Computed values

Task: estimate the vdW-DF2 result for the (11-20) surface of InAuNiSn in P3m1 (8.4 Å film) (remark: doubtful: it includes the strain energy of another functional's geometry).
Answer: surface energy per unit area 0.63 J m-2

Task: estimate the SevenNet-0 (machine-learned potential) result for the (001) face of Ta4C5 in I4/m (8.8 Å slab).
Answer: surface energy per unit area 1.88 J m-2

Task: estimate the WC result for the (111) surface of Ni in Fm-3m (4.1 Å film).
Answer: surface energy per unit area 2.23 J m-2
Measurements on Ni (Fm-3m) find a mean surface energy of 1.86 J/m² (in ultra high vacuum or helium).

Task: estimate the DFT-PBEsol result for the (11-20) face of PdGa2Al2Ge in R3m (4.3 Å slab).
Answer: surface energy per unit area 0.95 J m-2

Task: estimate the DFT-r2SCAN result for the (010) face of FeB-type LaSi (6.0 Å slab) (remark: doubtful: it includes the strain energy of another functional's geometry).
Answer: surface energy per unit area 0.92 J m-2

Q: What does PET-OMat-S (machine-learned potential) give for the (10-10) face of AgAl in P-3m1 (7.7 Å slab)?
A: The surface energy per unit area is 0.68 J m-2.

Q: What does PET-OMat-S (machine-learned potential) give for the (100) face of Pd2GeSi in Pmma (9.8 Å slab)?
A: The surface energy per unit area is 0.54 J m-2.

Q: What does DFT-PBEsol give for the (001) face of fcc La (10.2 Å slab)?
A: The surface energy per unit area is 0.86 J m-2.

Q: What does DFT-PBE give for the (100) face of HfCoNiSi2 in I-4m2 (3.7 Å slab) (remark: doubtful: it includes the strain energy of another functional's geometry)?
A: The surface energy per unit area is 2.29 J m-2.

Q: What does DFT-PBE give for the (11-20) face of GaInN2 in R-3m (4.8 Å slab)?
A: The surface energy per unit area is 1.53 J m-2.

Task: estimate the DFT-PBE result for the (101) face of Zn2GeS4 in I-42m (9.3 Å slab).
Answer: surface energy per unit area 0.37 J m-2

Task: estimate the DFT-PBEsol result for the (100) face of CuAlO2 in Pna2_1 (10.4 Å slab).
Answer: surface energy per unit area 1.02 J m-2

Q: What does DFT-PBE give for the (10-10) face of SiC in P6_3/mmc (4.9 Å slab) (remark: doubtful: it includes the strain energy of another functional's geometry)?
A: The surface energy per unit area is 2.60 J m-2.
In the lab, SiC (hexagonal, P63mc) shows a mean surface energy of 3 J/m².

Q: What does DFT-PBEsol give for the (10-10) surface of TiS in P63/mmc (5.6 Å film)?
A: The surface energy per unit area is 1.16 J m-2.

Q: What does DFT-r2SCAN give for the (010) face of AgAlSSe in Cc (12.2 Å slab) (remark: doubtful: it includes the strain energy of another functional's geometry)?
A: The surface energy per unit area is 0.46 J m-2.

Task: estimate the MEAM (force field) result for the (11-20) face of NiPt in R-3m (5.3 Å slab).
Answer: surface energy per unit area 2.11 J m-2

Task: estimate the DFT (LDA) result for the (111) face of cubic BaF2 (14.5 Å slab) (remark: doubtful: it includes the strain energy of another functional's geometry).
Answer: surface energy per unit area 0.41 J m-2
In the lab, it shows a surface energy of 0.28 J/m² (single crystal, (111) face, low temperature, cleavage).

Task: estimate the DFT-r2SCAN result for the (100) surface of LuNi2B2C in I4/mmm (3.4 Å film).
Answer: surface energy per unit area 2.39 J m-2

Q: What does MACE-MPA-0 (machine-learned potential) give for the (001) face of ZnSn2O5 in Cmcm (15.6 Å slab)?
A: The surface energy per unit area is 1.44 J m-2.

Task: estimate the DFT-r2SCAN result for the (11-20) face of NbZrN2 in P-6m2 (9.1 Å slab) (remark: doubtful: it includes the strain energy of another functional's geometry).
Answer: surface energy per unit area 2.50 J m-2

Task: estimate the MS2 result for the (101) face of CsK in P4/mmm (11.7 Å slab).
Answer: surface energy per unit area 0.09 J m-2

Task: estimate the DFT-PBE result for the (001) surface of beta-TaNO in P21/c (10.3 Å film).
Answer: surface energy per unit area 1.60 J m-2

Task: estimate the rigid-ion Morse (force field) result for the (11-20) face of alpha-LiAlO2 in R-3m (11.2 Å slab).
Answer: surface energy per unit area 2.64 J m-2

Task: estimate the DFT (LDA) result for the (110) face of alpha-CuInSe2 (8.2 Å slab) (remark: doubtful: it includes the strain energy of another functional's geometry).
Answer: surface energy per unit area 0.53 J m-2